Calculated properties

Compound & Space group & Case & Functional & Result \\
\hline
tetragonal PbTiO3 & P4mm & - & r2SCAN & calculated smallest valence-to-conduction band gap at the same k-point 2.925 eV \\
In$_2$STe$_2$ & Imm2 & - & DD-r2SCANH & calculated smallest valence-to-conduction band gap at the same k-point 2.031 eV \\
RuPSe & P2$_1$/c & under 6 GPa & N12-SX & calculated smallest valence-to-conduction band gap at the same k-point 1.649 eV \\
TeP2O6F2 & P-3 & +1% biaxial strain in the (0001) plane & r2SCANh & calculated smallest valence-to-conduction band gap at the same k-point 4.942 eV \\
In3GaSb4 & I-42m & - & HSE06 & calculated smallest valence-to-conduction band gap at the same k-point 0.331 eV; hole eff. mass (directional harmonic avg.) 0.049 m_0 \\
Y2Hf2O7 & C2/m & - & HSE06 & calculated smallest valence-to-conduction band gap at the same k-point 6.106 eV \\
intermetallic LiZrRhSn & F$\bar{4}$3m & (001)-plane biaxial strain: -0.75% & GW (G0W0 from HSE06) & calculated smallest valence-to-conduction band gap at the same k-point 2.312 eV \\
tin germanide SnGe & C2/m & under 4 GPa & r2SCAN+rVV10 & calculated smallest valence-to-conduction band gap at the same k-point 0.165 eV \\